Compound	Theory	Mean segregation energy ΔE_seg per point defect [eV]	Grain boundary energy (GBE) [J m-2]	Excess volume per unit grain boundary area [Å]
a Σ27(552) grain boundary in Mo with S in hole 1	PET-MAD (a learned potential)	-2.22	1.00	0.499